Computed values

At the r²SCAN level, Sc6As2TeS3 [C2/m] shows an unscreened Drude plasma energy of 3.05 eV, a lowest unscreened intraband plasma energy over electric-field directions of 2.74 eV, a lowest plasmon frequency of 18.27 eV, an α_s (opaque sample) of 55 %, a luminous transmittance of a 10 nm thick film of 54 % and a bandwidth of hyperbolic dispersion of 0.00 eV.
According to r²SCAN, Cu2MgLa8 [C2/m, No. 12] has an unscreened Drude plasma energy of 2.74 eV, a lowest unscreened intraband plasma energy over electric-field directions of 2.43 eV, a lowest plasmon frequency of 10.54 eV, a localized surface plasmon resonance quality factor −ε_1/ε_2 at 633 nm of 0.58, an α_s (opaque sample) of 33 % and a luminous transmittance of a 10 nm thick film of 23 %.